Calculated properties

- amorphous mixed oxide of indium, gallium and zinc in the atomic proportions 1:2:1, O atom (bonded to 1 In and 2 Ga; 2.97 Å from the defect) at an O vacancy (charge 0; the missing O was bonded to 1 In, 1 Ga and 1 Zn; nearest metals Ga at 1.7 Å, Zn at 1.7 Å, In at 2.9 Å, Ga at 3.1 Å and Ga at 3.2 Å): r2SCAN (remark: such values missed their lab check; a learned potential made the glass; includes a lasting rearrangement of the glass) ¹⁷O quadrupole coupling C_Q (eQV_zz/h) 6.02 MHz, electric-field-gradient (EFG) asymmetry η 0.09
- baddeleyite-type hafnium oxide, Sn_Hf–W_Hf complex, charge +1, spin 1/2, about C1 symmetry, nucleus: O with 1 W at 1.93 Å and 2 Hf at 2.17 Å, 1.93 Å from the atom with the most spin: DD-PBE0 on HSE06 geometries isotropic ¹⁷O HFCC 3.40 MHz, anisotropic part b of the ¹⁷O hyperfine interaction (A∥ = a_iso + 2b) -6.06 MHz, ∫(ρ↑ − ρ↓) dV over the atom's Voronoi cell 0.033 electrons
- NiAl in Pm-3m, cleavage through a sheet of Al on Ni sites in the (110) plane, 2.16 Al per nm² or 1 per 4 primitive cells of the plane, neutral cell, cut between atomic planes 2.02 Å apart, with Ni and Al outermost on both sides: r²SCAN+rVV10 on r²SCAN geometries (remark: not checked against measurements) rigid ΔW_sep per Al atom (doped minus pure crystal) -0.92 eV, maximum traction under rigid separation (estimated at the r2SCAN peak-traction opening) 27.6 GPa, relative change in peak traction compared with the pure crystal, estimated at the r2SCAN peak opening -5.0 %
- reactant complex of the gas-phase oxidative addition Ru(Me-amd)2(CO) + CH4 → RuH(Me-amd)2(CH3)(CO), singlet; Me-amd: N,N'-dimethylacetamidinate: PW6B95-D3(BJ)//ωB97X-D3(BJ) (remark: not checked against measurements) relative enthalpy ΔH at 298 K (isolated reactants taken as zero) -20.0 kJ/mol
- clean (110) face of TiO₂ in the rutile structure, O atom (in C2H3O2; bonded to C, and to Ti of the surface; one of 2 alike) of reacted acetic acid (split into C2H3O2 (on Ti) and H (on O)), areal coverage of 0.87 per square nanometer: r²SCAN+rVV10 (remark: other products may be lower) bonded O–C distance 1.27 Å, O–Ti bond length to the surface 2.01 Å, perpendicular height above the outermost heavy atom of the adsorbate-free substrate 0.7 Å
- amorphous Ga-Zn mixed oxide with a molar Ga-to-Zn ratio of 5:1, O atom (bonded to 3 Ga; 3.52 Å from the defect) at interstitial H (charge +1; as a hydroxyl; nearest metals Ga at 2.3 Å, Ga at 2.4 Å, Ga at 2.5 Å, Ga at 2.6 Å and Ga at 3.4 Å): r2SCAN (remark: such values missed their lab check; a learned potential made the glass; includes a lasting rearrangement of the glass) ¹⁷O quadrupole coupling C_Q (eQV_zz/h) 5.82 MHz, electric-field-gradient (EFG) asymmetry η 0.55
- reaction AlH2(Me-amd)* → AlH(Me-amd)* + H* on Al/Ru-terminated RuAl(110), Me-amd: N,N'-dimethylacetamidinate: rev-vdW-DF2 (remark: this method missed its lab check; the top lies below the separated reactants or products) activation energy (E_a) relative to the adsorbed reactant state 0.06 eV, apparent activation barrier, referenced to the gas-phase reactant -3.88 eV
- amorphous HfF₄ (a-HfF₄), ligand transfer F* + Ga(CH3)3 → CH3* + GaF(CH3)2, which hands CH3 to a top Hf atom (originally bonded to 6 F), simulation cell with a 1.39 nm² cross-section parallel to the surface: HSE06-D3(BJ)//r²SCAN+rVV10 (remark: not checked against measurements; one site of one small amorphous model) adsorption energy of the reactant in the initial state, negative when bound -0.90 eV, energy of reaction between the separated reactants and the separated products 0.91 eV, energy of reaction from the isolated reactants to the adsorbed products, without desorption -0.90 eV, energy change on desorption of the gaseous product 1.81 eV
- reconstructed amorphous SiO₂ with free OH, plus 4.1 HCl per nm², recoil ejection of SiCl2 from the surface, 1.45 nm² cell, 0 K, initial velocity along the outward normal given to the whole SiCl₂ unit, which is anchored by 2 Si-O bonds and whose Si sits 1.29 Å below the top atom: r2SCAN (remark: not checked against measurements; a learned potential made the glass) single-point removal energy of neutral SiCl₂ with no geometry optimization 10.22 eV
- clean NiSi(010) (Pnma setting, b the shortest axis), surface Ni atom (bonded to 4 Si, and to N of the adsorbate; 0.7 Å above the adsorbate-free surface's top heavy atom) beside intact adsorbed Ta(NtBu)(NEt2)3, areal coverage of 0.44 per square nanometer: PBEsol ΔSCF on r²SCAN+rVV10 geometries (remark: its lab check passed, but had no case like this; the thin slab distorts; the surface is metastable, as it has a lower form) Ni 2p3/2 core-level shift with respect to the substrate line -0.66 eV
- amorphous Ga-Zn mixed oxide with a molar Ga-to-Zn ratio of 1:2, O atom (neighbours Ga at 1.83 Å (which has 4 O), Ga at 1.89 Å (3 O), Zn at 1.98 Å (4 O); 2.81 Å from the defect) at interstitial H (charge -1; as H on metal; nearest metals Ga at 1.6 Å, Zn at 2.9 Å, Zn at 3.1 Å, Ga at 3.2 Å and Zn at 3.4 Å): r2SCAN (remark: not checked against measurements; a learned potential made the glass; usually not the lowest form at this charge; without the cell's charged background, about 0.2 eV higher per unit of positive charge; with the core hole its sign may differ) O 1s binding energy shift in the initial-state approximation, relative to the O mean in the pristine film -0.05 eV, O 1s binding energy shift in the initial-state approximation, relative to the same atom without the defect -0.49 eV
- SiHCl3 adsorbed on bare Pd(111), coverage 0.95 per nm², intact: r²SCAN+rVV10 (remark: at best metastable, as a reacted form is lower in r2SCAN+rVV10) slab deformation energy 0.01 eV, distortion energy of the adsorbate, E_dist,ads 0.00 eV, interaction energy between the deformed adsorbate and the deformed surface -0.86 eV, dispersion component of the adsorption energy from the nonlocal correlation functional -0.49 eV, ΔZPE_ads 0.01 eV, highest harmonic ν̃ of the adsorbate 2300 cm⁻¹
- wurtzite zinc oxide in P6₃mc, Si_Zn–V_Zn complex, q = 0, point group C1: r2SCAN (remark: further local modes may be missing) ⟨d(Si–O)⟩ over 4 O neighbors of the defect Si 1.657 Å, net spin magnetic moment 0 μB
- the reaction cyclo[CH2CHCHCHCHCH]* → C6H6* + H* on Si/Ti-terminated Ti5Si3(0001): optB88-vdW//rev-vdW-DF2 (remark: not checked against measurements; the program warned about an electronic state) reaction energy at infinite separation of the adsorbed species -1.30 eV
- reaction Ni(iPr-amd)2(g) + Si2H6(g) → NiSi2(s) + 6 C2H2(g) + 4 HCN(g) + 12 H2(g), iPr-amd: N,N'-diisopropylacetamidinate: optB88-vdW//rev-vdW-DF2 (remark: this method missed its lab check, putting depositions too far uphill) ΔE_el for the reaction 23.05 eV, reaction free energy ΔG(T = 200 °C, p_i = 1 bar for each gas) 6.54 eV, reaction free energy ΔG(T = 300 °C, p_i = 1 bar for each gas) 3.72 eV, reaction free energy ΔG(T = 400 °C, p_i = 1 bar for each gas) 0.88 eV
- antimony interstitial in amorphous W₅₀Si₂₀N₃₀, initially placed in the largest voids and relaxed, averaged over sites: PBEsol on r²SCAN geometries (remark: the same calculation in r2SCAN missed its lab check; a learned potential made the glass; a lower path may be missing; other atoms move most in some hops; single hops understate the barrier to diffusion) minimum migration energy for one hop 1.54 eV